Al3Pd2 (space group P-3m1), palladium on the aluminum site, the 2d Al site by RPBE + defect scattering theory (remark: not checked against measurements) -> direction-averaged residual resistivity per atomic percent in the dilute limit 10.3 μΩ cm per at.%